Simulation summary

Ag₂GeIn₂S₆ in Cc, shear strain of +3.38% between the [010] and [001] directions by PET-OMat-S (machine-learned potential) => strain energy 1.562 meV/atom, τ 0.590 GPa
alpha-quartz germanium(IV) oxide by DFT-r2SCAN => computed min. direct gap 3.911 eV; vs measured: band gap = 6.6 eV (hexagonal, quartz type)
D022-Ga₃Ti by r2SCAN+rVV10 => average DOS within approximately ±0.2 eV of the Fermi level 0.327 states/eV per atom, mean Fermi velocity ⟨vF⟩ 6.057 10⁵ m/s
Al₃GaO₆ in R3 by PET-MAD-S 1.6 (machine-learned potential) => mean atomic volume 8.8 A^3/atom
In2NP in P3m1, +1.5% shear strain between [1-100] and [0001] by DFT-PBE => lowest Γ-point phonon frequency excluding acoustic modes (imaginary reported as negative) 60.31 1/cm
InN (indium mononitride), (0001) biaxial strain, ε = +1.6% by DFT (LDA) => strain energy 5.757 meV/atom, mean in-plane stress (negative in compression) 4.079 GPa
Mo₄S₆SeTe in P3m1 by DFT-HSE06 => computed min. direct gap 1.342 eV
C (carbon) in Fd3̄m by PBE+D4 => computed band-gap energy 4.53 eV; vs measured: band gap = 5.4 eV (diamond, 298 K)
delta-B₂H₈Mg, (100) biaxial strain, ε = -0.5% by DFT-r2SCAN => mean atomic volume 8.4 A^3/atom
WMoN2 in Pmm2, +2% biaxial strain in the (010) plane by SevenNet-0 (machine-learned potential) => strain energy 13.80 meV/atom, mean in-plane stress (negative in compression) 10.31 GPa
LiMg in P-6m2, +0.75% biaxial strain in the (10-10) plane by DFT-PBE => average DOS within approximately ±0.2 eV of the Fermi level 0.484 states/eV per atom, mean Fermi velocity ⟨vF⟩ 8.249 10⁵ m/s, strain energy 0.231 meV/atom, mean in-plane stress (negative in compression) 0.281 GPa
MgZnSiO4 in Imma, +0.8% biaxial strain in the (001) plane by rigid-ion Morse (force field) => strain energy 0.701 meV/atom, mean in-plane stress (negative in compression) 1.401 GPa